Calculated properties

With PBEsol, we obtain for a neutral In vacancy in Y6In2O (Fm-3m) (36-atom cell) a density of states within about 0.4 eV of the Fermi level of 0.928 states/eV per atom.